{"formula": "Hf3CoSi3", "sg": "C2/m", "xc": "HSE06", "remark": "doubtful: it includes the strain energy of another functional's geometry", "formation enthalpy [eV/atom]": -0.81}
{"formula": "LiMgSc8Ag2Zn4", "sg": "P2/m", "xc": "BEEF-vdW", "remark": "doubtful: it includes the strain energy of another functional's geometry", "formation enthalpy [eV/atom]": -0.22}
{"formula": "Ti4Fe2Ir4Pd2Zn3Ga", "sg": "Fmm2", "xc": "MACE-MPA-0 (machine-learned potential)", "formation enthalpy [eV/atom]": -0.57}
{"formula": "MnPt2Cu6", "sg": "C2/m", "xc": "PBEsol", "remark": "not the ground state", "formation enthalpy [eV/atom]": -0.11}
{"formula": "cinnabar-type mercuric oxide", "xc": "r2SCAN+rVV10", "formation enthalpy [eV/atom]": -0.44, "lab value": "formation enthalpy -0.469 eV/atom (yellow, hexagonal)"}
{"formula": "Ru3Ir2Ni", "sg": "P3m1", "xc": "SOGGA", "remark": "doubtful: it includes the strain energy of another functional's geometry", "formation enthalpy [eV/atom]": 0.04}
{"formula": "MnNi3Se4", "sg": "P-43m", "xc": "MACE-MPA-0 (machine-learned potential)", "formation enthalpy [eV/atom]": -0.34}
{"formula": "CsPbInCl6", "sg": "P312", "xc": "HSE06", "formation enthalpy [eV/atom]": -1.48}
{"formula": "Ca2Sb2O2Se3", "sg": "C2/m", "xc": "LDA", "formation enthalpy [eV/atom]": -1.71}
{"formula": "KBa2BiO5", "sg": "Immm", "xc": "HSE06", "formation enthalpy [eV/atom]": -1.85}
{"formula": "Cr2Ti4TaNbN8", "sg": "C2/m", "xc": "r2SCAN", "formation enthalpy [eV/atom]": -1.44}
{"formula": "BeZnCuGaS4", "sg": "I-4", "xc": "PBEsol", "formation enthalpy [eV/atom]": -0.78}
{"formula": "Cd3ZnTe4", "sg": "Cm", "xc": "r2SCAN", "remark": "doubtful: it includes the strain energy of another functional's geometry", "formation enthalpy [eV/atom]": -0.55}
{"formula": "Fe6In2Sn3Pb", "sg": "Imm2", "xc": "HSE06", "remark": "not the ground state", "formation enthalpy [eV/atom]": 0.07}
{"formula": "CoCrAs2", "sg": "Pmn21", "xc": "r2SCAN", "remark": "doubtful: it includes the strain energy of another functional's geometry", "formation enthalpy [eV/atom]": -0.24}
{"formula": "RhPSe", "sg": "P213", "xc": "r2SCAN", "formation enthalpy [eV/atom]": -0.74}
{"formula": "ThNAt", "sg": "P4/nmm", "case": "sheet, 1 layer", "xc": "r2SCAN+D3(BJ)", "formation enthalpy [eV/atom]": -2.02}
{"formula": "Sr2Ga3", "sg": "Cmcm", "xc": "r2SCAN+D3(BJ)", "formation enthalpy [eV/atom]": -0.56}
{"formula": "V2Mo3", "sg": "R-3m", "xc": "OFR2", "remark": "doubtful: it includes the strain energy of another functional's geometry", "formation enthalpy [eV/atom]": -0.13}
{"formula": "Cu6Zn5Al", "sg": "Cmmm", "xc": "PBEsol", "formation enthalpy [eV/atom]": -0.13}
{"formula": "NiCuAl", "sg": "I4mm", "xc": "PBEsol", "formation enthalpy [eV/atom]": -0.36}
{"formula": "Sc4WRu5", "sg": "P4/mmm", "xc": "HSE06", "remark": "doubtful: it includes the strain energy of another functional's geometry", "formation enthalpy [eV/atom]": -0.61}
{"formula": "Ca2MgSe3", "sg": "Immm", "xc": "HSE06", "formation enthalpy [eV/atom]": -1.91}
{"formula": "MgZn7SeTe7", "sg": "Pmm2", "xc": "PET-OMat-S (machine-learned potential)", "formation enthalpy [eV/atom]": -0.56}